Calculated properties

Within DFT-HSE06, the (001) face of Sr₃Au₄Cu₂ (C2/m, No. 12) (8.4 Å film) is found to have a work function of 3.1 eV.
Within DFT-HSE06, the (001) face of RuNiSi (Pnma, No. 62) (10.4 Å film) is found to have a density of states within about 0.2 eV of the Fermi level of 0.454 states/eV per atom.
A neutral Hg vacancy in CaHg2 (P6/mmm) (36-atom cell, Hg-rich) was studied in DFT (LDA) (remark: doubtful: it includes the strain energy of another functional's geometry), where its defect formation energy equals 1.5 eV.
Within AM05, Ag incorporated on the Cu sublattice (Ag_{Cu}) (next to 3 Co and 9 Cu) in CoNi₄Cu₃ (P3m1, No. 156) (16.7% Ag) is found to have a density of states within about 0.4 eV of the Fermi level of 1.150 states/eV per atom, a spin polarisation near the Fermi level of -57.52 %, a net spin moment of the cell of 7.546 μB and a largest spin moment on one atom of 1.696 μB.